Calculated properties

## orthorhombic Sc2NbRh5 in Pbam, orthorhombic
r²SCAN results
Sc 3d projected DOS at the Fermi level (states/eV per Sc atom): 0.25
Nb 4d projected DOS at the Fermi level (states/eV per Nb atom): 0.38
Rh 4d projected DOS at the Fermi level (states/eV per Rh atom): 0.53

## URe2 in Cmcm
r²SCAN results
U 6d projected DOS at the Fermi level (states/eV per U atom): 0.35
U 5f projected DOS at the Fermi level (states/eV per U atom): 1.95
Re 5d projected DOS at the Fermi level (states/eV per Re atom): 0.50

## monoclinic La8ZnGa2 in C2/m, monoclinic
r²SCAN results
La 5d projected DOS at the Fermi level (states/eV per La atom): 0.97
La 4f projected DOS at the Fermi level (states/eV per La atom): 0.11
Zn 3d projected DOS at the Fermi level (states/eV per Zn atom): 0.016
Ga 4s projected DOS at the Fermi level (states/eV per Ga atom): 0.030
Ga 4p projected DOS at the Fermi level (states/eV per Ga atom): 0.34

## orthorhombic Ca2Au3Bi in Pmm2, orthorhombic
r²SCAN results
Ca 3d projected DOS at the Fermi level (states/eV per Ca atom): 0.31
Au 5d projected DOS at the Fermi level (states/eV per Au atom): 0.049
Bi 6s projected DOS at the Fermi level (states/eV per Bi atom): 0.026
Bi 6p projected DOS at the Fermi level (states/eV per Bi atom): 0.45

## trigonal ScMg3Zn8 in P3m1, trigonal
r²SCAN results
Sc 3d projected DOS at the Fermi level (states/eV per Sc atom): 1.17
Zn 3d projected DOS at the Fermi level (states/eV per Zn atom): 0.008

## tetragonal Ni9CuGa2 in P4/mmm, tetragonal
r²SCAN results
Ni 3d projected DOS at the Fermi level (states/eV per Ni atom): 0.70
Cu 3d projected DOS at the Fermi level (states/eV per Cu atom): 0.36
Ga 4s projected DOS at the Fermi level (states/eV per Ga atom): 0.11
Ga 4p projected DOS at the Fermi level (states/eV per Ga atom): 0.15

## La2Cu2Al in P4/mbm
r²SCAN results
La 5d projected DOS at the Fermi level (states/eV per La atom): 0.96
La 4f projected DOS at the Fermi level (states/eV per La atom): 0.11
Cu 3d projected DOS at the Fermi level (states/eV per Cu atom): 0.077
Al 3p projected DOS at the Fermi level (states/eV per Al atom): 0.57

## CrZn5 in Cmmm
r²SCAN results
Cr 3d projected DOS at the Fermi level (states/eV per Cr atom): 0.64
Zn 3d projected DOS at the Fermi level (states/eV per Zn atom): 0.008

## orthorhombic Sr6Pt2In in Immm, orthorhombic
r²SCAN results
Sr 4d projected DOS at the Fermi level (states/eV per Sr atom): 0.52
Pt 5d projected DOS at the Fermi level (states/eV per Pt atom): 0.11
In 5s projected DOS at the Fermi level (states/eV per In atom): 0.020
In 5p projected DOS at the Fermi level (states/eV per In atom): 0.82

## tetragonal Ba2AgAu4Ge3 in P-4m2, tetragonal
r²SCAN results
Ba 5d projected DOS at the Fermi level (states/eV per Ba atom): 0.45
Ag 4d projected DOS at the Fermi level (states/eV per Ag atom): 0.042
Au 5d projected DOS at the Fermi level (states/eV per Au atom): 0.13
Ge 4s projected DOS at the Fermi level (states/eV per Ge atom): 0.051
Ge 4p projected DOS at the Fermi level (states/eV per Ge atom): 0.62

## monoclinic Pd5Te7 in C2/m, monoclinic
r²SCAN results
Pd 4d projected DOS at the Fermi level (states/eV per Pd atom): 0.33
Te 5s projected DOS at the Fermi level (states/eV per Te atom): 0.036
Te 5p projected DOS at the Fermi level (states/eV per Te atom): 0.55

## Ti6InSb in Amm2
r²SCAN results
Ti 3d projected DOS at the Fermi level (states/eV per Ti atom): 0.70
In 5s projected DOS at the Fermi level (states/eV per In atom): 0.005
In 5p projected DOS at the Fermi level (states/eV per In atom): 0.13
Sb 5s projected DOS at the Fermi level (states/eV per Sb atom): 0.005
Sb 5p projected DOS at the Fermi level (states/eV per Sb atom): 0.059